First-principles data

| compound | space group | system | theory | remark | result |
|---|---|---|---|---|---|
| In6AlN7 | I-4m2 | - | r²SCAN | - | D_calc 6.544 g/cm³; mean nearest-neighbour distance 2.111 angstrom; length of lattice vector a 3.463 angstrom; lattice constant c 34.44 angstrom; average distance from the N site to its 4 nearest neighbors 2.127 angstrom |
| MgMnO2 | P4/mmm | - | r²SCAN | not the ground state | D_calc 4.506 g/cm³; mean nearest-neighbour distance 2.169 angstrom; length of lattice vector a 3.074 angstrom; lattice constant c 4.339 angstrom; average distance from the Mn site to its 4 nearest neighbors 2.171 angstrom |
| CuAuI2 | P-4m2 | - | r²SCAN | - | D_calc 7.027 g/cm³; mean nearest-neighbour distance 2.661 angstrom; average distance between Cu and its 4 nearest neighbours 2.617 angstrom; average distance between Au and its 4 nearest neighbours 2.794 angstrom |
| B2AsP | R3m | 2 + 2 superlattice | r²SCAN | - | D_calc 4.179 g/cm³; mean nearest-neighbour distance 1.992 angstrom; length of lattice vector a 3.297 angstrom; lattice constant c 32.30 angstrom; average distance between P and its 4 nearest neighbours 1.995 angstrom; average distance between As and its 4 nearest neighbours 2.043 angstrom |
| ordered Cd0.75Hg0.25Se | P-43m | - | r²SCAN | - | D_calc 6.089 g/cm³; mean nearest-neighbour distance 2.661 angstrom; length of lattice vector a 6.152 angstrom; average distance between Cd and its 4 nearest neighbours 2.658 angstrom; average distance between Hg and its 4 nearest neighbours 2.682 angstrom |
| ScRhH6 | R-3m | - | r²SCAN | - | D_calc 4.369 g/cm³; mean nearest-neighbour distance 1.712 angstrom; length of lattice vector a 4.208 angstrom; lattice constant c 11.45 angstrom; average distance from the Sc site to its 12 nearest neighbors 2.308 angstrom |
| SrRh2As2 | P3221 | - | r²SCAN | - | D_calc 7.173 g/cm³; mean nearest-neighbour distance 2.540 angstrom; length of lattice vector a 6.989 angstrom; lattice constant c 7.278 angstrom; average distance from the As site to its 4 nearest neighbors 2.419 angstrom |
| CaYPd6Au4 | Immm | - | r²SCAN | - | D_calc 11.44 g/cm³; mean nearest-neighbour distance 2.771 angstrom; length of lattice vector a 5.377 angstrom; lattice parameter b 9.017 angstrom; lattice constant c 9.313 angstrom; average distance between Ca and its 6 nearest neighbours 3.116 angstrom |
| Na4HF3 | Pm-3m | - | r²SCAN | - | D_calc 2.508 g/cm³; mean nearest-neighbour distance 2.315 angstrom; length of lattice vector a 4.631 angstrom; average distance from the Na site to its 6 nearest neighbors 2.315 angstrom |
| V4SnN2Se | P-6m2 | - | r²SCAN | doubtful | D_calc 6.754 g/cm³; mean nearest-neighbour distance 2.240 angstrom; length of lattice vector a 3.197 angstrom; lattice constant c 11.93 angstrom; average distance from the N site to its 6 nearest neighbors 2.067 angstrom |
| PtAu | P4/nmm | - | r²SCAN | - | D_calc 19.91 g/cm³; mean nearest-neighbour distance 2.801 angstrom; length of lattice vector a 2.818 angstrom; lattice constant c 8.235 angstrom; minimum pair distance r_min around Au sites 2.818 angstrom |
| zirconium germanate | Pmn21 | - | r²SCAN | - | D_calc 5.694 g/cm³; mean nearest-neighbour distance 1.938 angstrom; length of lattice vector a 3.093 angstrom; lattice parameter b 9.326 angstrom; lattice constant c 4.608 angstrom; average distance from the Zr site to its 6 nearest neighbors 2.082 angstrom |